formula	symmetry	case	method	remark	result
OH-covered monoclinic HfO₂(1̄11) (2.3 terminal OH nm⁻², 2.3 bridging OH nm⁻²)	-	band of the O-C stretch of CH3 bonded to O (mixed with the rock of CH3 bonded to O; the higher in wavenumber of 2 such; one mode per cell) at the reacting site after the step O-H* + Hf(OMe)4 → O-Hf(OMe)3* + MeOH, cell area 1.3 nm²	r2SCAN+rVV10	the product may have lower forms	d_avg of the bonds involved in the stretching mode 1.395 angstrom; longitudinal interatomic force constant (Cartesian IFC) of the bond 23.5 eV/Å²; contribution of the assigned motion to the band 49 %
amorphous indium gallium zinc oxide with an atomic ratio of In:Ga:Zn = 1:3:2	-	O atom (bonded to 2 Ga and 1 Zn; 2.89 Å from the defect) at an O vacancy holding one H (charge +1; as H on metal; the missing O was bonded to 1 In, 1 Ga and 2 Zn; nearest metals Ga at 1.8 Å, Zn at 1.9 Å, In at 2.4 Å, Zn at 2.6 Å and Ga at 3.6 Å)	DFT (r2SCAN)	such values missed their lab check; a learned potential made the glass	¹⁷O NMR quadrupolar coupling parameter C_Q 5.29 MHz; asymmetry η_Q of the quadrupole coupling tensor 0.38
interstitial H near the interfaces of the Hf₀.₅Zr₀.₅O₂/SiO₂/Si(001) structure	-	1.5 Å into the amorphous Hf0.5Zr0.5O2 from interface 3, the second interface of SiO2 with Hf0.5Zr0.5O2, bonded to 1 O at charge +1, bonded to 1 Hf at charge -1	hybrid DFT (HSE06)	one site in one model; this method missed its lab check; includes rebonding	mass-weighted distortion ΔQ (+1/-1) 13.2 amu^½ Å
La₂CuGe₆	Amm2, No. 38	DFT-r2SCAN optimised structure, b_0 < a_0 < c_0	r2SCAN + Boltzmann transport with a constant relaxation time	this method missed its lab check on Hall coefficients for a constant mean free path; so anisotropic that a polycrystal's value can lie far from the mean	ordinary Hall coefficient R_0 at 295 K in a weak field parallel to a (negative for electron-like carriers) 4.31 ×10⁻¹⁰ m³/C; ordinary R_H at 295 K (H ∥ b, low-field limit, negative if electron-like) 11.5 ×10⁻¹⁰ m³/C; weak-field ordinary Hall constant at 295 K for a c-axis field (positive if hole-like) 2.92 ×10⁻¹⁰ m³/C; orientationally averaged weak-field ordinary Hall coefficient at 295 K 6.24 ×10⁻¹⁰ m³/C
gaseous AlH2(acac)	-	10 Pa in 100 Pa of N2, acac: acetylacetonate	unimolecular rate theory on CCSD(T)//PBE0-D3(BJ)	the same calculation in ωB97M-V missed its lab check on main-group rates	log10 of the total rate of unimolecular breakdown in one step, in s⁻¹, at 100 °C -15.0; log10 of the total rate of unimolecular breakdown in one step, in s⁻¹, at 200 °C -9.1; log10 of the total rate of unimolecular breakdown in one step, in s⁻¹, at 300 °C -5.3; log10 of the total rate of unimolecular breakdown in one step, in s⁻¹, at 400 °C -2.5; onset temperature of one-step unimolecular decomposition, criterion k_tot = 0.01 s⁻¹ 425 °C
wurtzite-structure AlN containing 12.5 at.% calcium and 12.5 at.% tin relative to total cations	-	zero stress, one Al₃₆Ca₆Sn₆N₄₈ special quasirandom structure (SQS)	DFT-PBEsol	the same calculation in r2SCAN+rVV10 missed its lab check	ordinary component of the high-frequency dielectric tensor, E ⊥ c 5.22; optical dielectric constant along the c-axis 5.47
gaseous tris(dimethylamido)indium (In(NMe2)3)	-	N atom (bonded to 2 C and In; one of 3 alike), isolated gas-phase molecule	r2SCAN+rVV10	-	nitrogen–carbon bond length 1.45 angstrom; nitrogen–indium bond length 2.04 angstrom
chlorine-terminated (100) surface of Si₀.₅Ge₀.₅ in the 2×1 reconstruction, each dimer atom singly capped, following adsorption of 0.8 oxygen atoms per square nanometer	-	reaction 1/2 O2(g) → O(surface), 1.23 nm² surface cell	HSE06//r2SCAN+rVV10	r2SCAN+rVV10 missed its lab check on metals; a rebuilt layer, which a real surface needn't reach; one random arrangement of the alloy	average reaction energy from zero to this coverage -3.48 eV
first intermediate in the aqueous cleavage of the Si-N bond of SiF3-NHSiH3 (a cluster model of silicon nitride) by water (helped by F⁻)	-	3 further explicit waters, etchant at 1 mol/L, associative path; at this point: adduct	B3LYP-D4/C-PCM	-	Si–N(leaving group) distance 1.727 angstrom
bare Ru(0001)	-	Al atom (in C4H10AlO; bonded to O and C, and to 2 Ru of the surface) of reacted AlMe2(OiPr) (split into C4H10AlO (on Ru) and CH3 (on Ru)), coverage 0.99 per nm²	r2SCAN on r2SCAN+rVV10 geometries	other products may be lower	net Bader charge of the aluminum atom in the ground state 2.05 e; q_Bader(Al) with the core hole (hole charge included) 1.37 e; number of electrons gained by the adsorbate on core-hole formation from Bader analysis, which overestimates the charge transfer 1.52
Rh(111)/bcc Ta(110) CSL heterointerface containing S	-	one solute atom per 0.75 nm², with Ta strained -0.4% and -2.4% to fit a 6:5 surface-cell match at 19.5° rotation	RPBE	not checked against measurements; an idealized interface, with no sites tried inside the Ta	E_seg,min (from a bulk Rh substitutional site, negative if bound) -0.88 eV
gas-phase reaction Hf(iPr)Cl3 → HfCl3 + iPr	-	-	a collision-limit estimate on ωB97M-V//PBE0-D3(BJ)	not checked against measurements	log10 of the upper-bound first-order rate constant (s⁻¹) in the high-pressure limit at 200 °C -12.5; log10 of the upper-bound first-order rate constant (s⁻¹) in the high-pressure limit at 300 °C -7.0; log10 of the upper-bound first-order rate constant (s⁻¹) in the high-pressure limit at 400 °C -3.1